Computed values

Calculations on Au5 Ti1 Zn4 (Pmmm) with DFT-r2SCAN yield a states at Fermi level with spin-orbit coupling of 0.35 per eV per atom. Calculations on B5 Ir6 Y1 (C2/m) with DFT-r2SCAN yield a states at Fermi level with spin-orbit coupling of 0.24 per eV per atom and a cohesive energy with spin-orbit coupling of 6.60 eV/atom. Calculations on Au3 Ba2 Zn1 (Fmmm) with DFT-r2SCAN yield a states at Fermi level with spin-orbit coupling of 0.62 per eV per atom. With DFT-r2SCAN, we obtain for Pt1 Rh7 Ru4 (P-1) a states at Fermi level with spin-orbit coupling of 1.14 per eV per atom and a cohesive energy with spin-orbit coupling of 5.51 eV/atom. With r2SCAN+rVV10, we obtain for Ca3PdSn3Bi2 (P-62m) a states at Fermi level with spin-orbit coupling of 0.43 per eV per atom. With DFT-r2SCAN, we obtain for Cu2 La2 Sn3 (Cmcm) a states at Fermi level with spin-orbit coupling of 0.24 per eV per atom. Calculations on Zr4Pt2N (Fd-3m) with DFT-r2SCAN yield a states at Fermi level with spin-orbit coupling of 0.19 per eV per atom and a cohesive energy with spin-orbit coupling of 6.66 eV/atom. With r2SCAN+rVV10, we obtain for Sb1 Sn1 (Cmcm) a states at Fermi level with spin-orbit coupling of 0.35 per eV per atom.